## ordered Hf$_{0.75}$Ti$_{0.25}$S$_{0.75}$Se$_{1.25}$ (Pm, #6), nanosheet, 1 layer
r²SCAN+rVV10 results
electron effective mass: 0.40 electron masses

## CaCdV$_2$O$_7$ (C2, #5)
MVS results
electron effective mass: 2.22 electron masses